Computed values

## pair of neutral O and Ta atoms in vacuum, lowest electronic state identified
scalar-relativistic r²SCAN results
highest occupied orbital eigenvalue εH at 1.1 Å: -3.98 eV
highest occupied orbital eigenvalue εH at 1.2 Å: -4.11 eV
highest occupied orbital eigenvalue εH at 1.3 Å: -4.24 eV
highest occupied orbital eigenvalue εH at 1.4 Å: -4.40 eV
highest occupied orbital eigenvalue εH at 1.5 Å: -4.57 eV

## an isolated pair of neutral Al and Au atoms, lowest electronic state found
scalar-relativistic r²SCAN results
highest occupied orbital eigenvalue εH at 0.6 Å: -6.13 eV
highest occupied orbital eigenvalue εH at 0.7 Å: -5.66 eV
highest occupied orbital eigenvalue εH at 0.8 Å: -4.88 eV
highest occupied orbital eigenvalue εH at 0.9 Å: -4.38 eV
highest occupied orbital eigenvalue εH at 1 Å: -5.10 eV
highest occupied orbital eigenvalue εH at 1.1 Å: -4.41 eV

## an isolated pair of neutral Nb and Xe atoms, lowest electronic state found
scalar-relativistic r²SCAN results
highest occupied orbital eigenvalue εH at 0.8 Å: -2.92 eV
highest occupied orbital eigenvalue εH at 0.9 Å: -3.81 eV
highest occupied orbital eigenvalue εH at 1 Å: -4.17 eV
highest occupied orbital eigenvalue εH at 1.1 Å: -4.28 eV
highest occupied orbital eigenvalue εH at 1.2 Å: -3.89 eV
highest occupied orbital eigenvalue εH at 1.3 Å: -4.10 eV

## pair of neutral K and Tc atoms in vacuum, lowest electronic state identified
scalar-relativistic r²SCAN results
highest occupied orbital eigenvalue εH at 2 Å: -3.38 eV
highest occupied orbital eigenvalue εH at 2.2 Å: -3.22 eV
highest occupied orbital eigenvalue εH at 2.4 Å: -3.21 eV
highest occupied orbital eigenvalue εH at 2.6 Å: -3.06 eV

## pair of neutral Nb and Tc atoms in vacuum, lowest electronic state identified
scalar-relativistic r²SCAN results
highest occupied orbital eigenvalue εH at 1.3 Å: -3.64 eV
highest occupied orbital eigenvalue εH at 1.4 Å: -3.75 eV
highest occupied orbital eigenvalue εH at 1.5 Å: -3.89 eV
highest occupied orbital eigenvalue εH at 1.6 Å: -4.03 eV
highest occupied orbital eigenvalue εH at 1.8 Å: -4.32 eV
highest occupied orbital eigenvalue εH at 2 Å: -4.35 eV

## an isolated pair of neutral Ar and In atoms, lowest electronic state found
scalar-relativistic r²SCAN results
highest occupied orbital eigenvalue εH at 0.25 Å: -3.17 eV
highest occupied orbital eigenvalue εH at 0.3 Å: -2.97 eV
highest occupied orbital eigenvalue εH at 0.35 Å: -4.80 eV
highest occupied orbital eigenvalue εH at 0.4 Å: -2.24 eV
highest occupied orbital eigenvalue εH at 0.45 Å: -2.13 eV
highest occupied orbital eigenvalue εH at 0.5 Å: -2.29 eV

## pair of neutral Li and Cd atoms in vacuum, lowest electronic state identified
scalar-relativistic r²SCAN results
highest occupied orbital eigenvalue εH at 2.4 Å: -3.00 eV
highest occupied orbital eigenvalue εH at 2.6 Å: -3.05 eV

## pair of neutral Ar and Ni atoms in vacuum, lowest electronic state identified
scalar-relativistic r²SCAN results
highest occupied orbital eigenvalue εH at 0.2 Å: -3.91 eV
highest occupied orbital eigenvalue εH at 0.25 Å: -2.41 eV
highest occupied orbital eigenvalue εH at 0.3 Å: -3.89 eV
highest occupied orbital eigenvalue εH at 0.35 Å: -3.52 eV
highest occupied orbital eigenvalue εH at 0.4 Å: -3.26 eV
highest occupied orbital eigenvalue εH at 0.45 Å: -3.06 eV

## pair of neutral Br and W atoms in vacuum, lowest electronic state identified
scalar-relativistic r²SCAN results
highest occupied orbital eigenvalue εH at 0.35 Å: -2.80 eV
highest occupied orbital eigenvalue εH at 0.4 Å: -3.42 eV
highest occupied orbital eigenvalue εH at 0.45 Å: -4.08 eV
highest occupied orbital eigenvalue εH at 0.5 Å: -3.60 eV
highest occupied orbital eigenvalue εH at 0.6 Å: -3.25 eV
highest occupied orbital eigenvalue εH at 0.7 Å: -3.34 eV

## an isolated pair of neutral Ca and Pb atoms, lowest electronic state found
scalar-relativistic r²SCAN results
highest occupied orbital eigenvalue εH at 1.3 Å: -3.79 eV
highest occupied orbital eigenvalue εH at 1.4 Å: -3.62 eV
highest occupied orbital eigenvalue εH at 1.5 Å: -3.47 eV
highest occupied orbital eigenvalue εH at 1.6 Å: -3.36 eV
highest occupied orbital eigenvalue εH at 1.8 Å: -3.18 eV
highest occupied orbital eigenvalue εH at 2 Å: -3.68 eV

## pair of neutral Na and Hg atoms in vacuum, lowest electronic state identified
scalar-relativistic r²SCAN results
highest occupied orbital eigenvalue εH at 0.25 Å: -2.72 eV
highest occupied orbital eigenvalue εH at 0.3 Å: -2.60 eV
highest occupied orbital eigenvalue εH at 0.35 Å: -3.64 eV
highest occupied orbital eigenvalue εH at 0.4 Å: -4.98 eV
highest occupied orbital eigenvalue εH at 0.45 Å: -5.42 eV
highest occupied orbital eigenvalue εH at 0.5 Å: -6.14 eV

## pair of neutral Si and Bi atoms in vacuum, lowest electronic state identified
scalar-relativistic r²SCAN results
highest occupied orbital eigenvalue εH at 0.6 Å: -3.20 eV
highest occupied orbital eigenvalue εH at 0.7 Å: -3.28 eV
highest occupied orbital eigenvalue εH at 0.8 Å: -2.90 eV
highest occupied orbital eigenvalue εH at 0.9 Å: -3.09 eV
highest occupied orbital eigenvalue εH at 1 Å: -3.36 eV
highest occupied orbital eigenvalue εH at 1.1 Å: -3.62 eV

## an isolated pair of neutral Ba and Os atoms, lowest electronic state found
scalar-relativistic r²SCAN results
highest occupied orbital eigenvalue εH at 1.5 Å: -4.57 eV
highest occupied orbital eigenvalue εH at 1.6 Å: -3.95 eV
highest occupied orbital eigenvalue εH at 1.8 Å: -3.10 eV
highest occupied orbital eigenvalue εH at 2 Å: -3.55 eV
highest occupied orbital eigenvalue εH at 2.2 Å: -3.37 eV

## pair of neutral Be and Pd atoms in vacuum, lowest electronic state identified
scalar-relativistic r²SCAN results
highest occupied orbital eigenvalue εH at 0.4 Å: -4.15 eV
highest occupied orbital eigenvalue εH at 0.45 Å: -4.10 eV
highest occupied orbital eigenvalue εH at 0.5 Å: -4.06 eV
highest occupied orbital eigenvalue εH at 0.6 Å: -3.95 eV
highest occupied orbital eigenvalue εH at 0.7 Å: -3.73 eV
highest occupied orbital eigenvalue εH at 0.8 Å: -3.43 eV

## pair of neutral Rh and Bi atoms in vacuum, lowest electronic state identified
scalar-relativistic r²SCAN results
highest occupied orbital eigenvalue εH at 0.9 Å: -5.03 eV
highest occupied orbital eigenvalue εH at 1 Å: -4.98 eV
highest occupied orbital eigenvalue εH at 1.1 Å: -4.89 eV
highest occupied orbital eigenvalue εH at 1.2 Å: -4.68 eV
highest occupied orbital eigenvalue εH at 1.3 Å: -4.63 eV
highest occupied orbital eigenvalue εH at 1.4 Å: -4.23 eV

## pair of neutral Hf and Pb atoms in vacuum, lowest electronic state identified
scalar-relativistic r²SCAN results
highest occupied orbital eigenvalue εH at 1.6 Å: -4.93 eV
highest occupied orbital eigenvalue εH at 1.8 Å: -4.85 eV
highest occupied orbital eigenvalue εH at 2 Å: -4.89 eV
highest occupied orbital eigenvalue εH at 2.2 Å: -4.68 eV
highest occupied orbital eigenvalue εH at 2.4 Å: -4.35 eV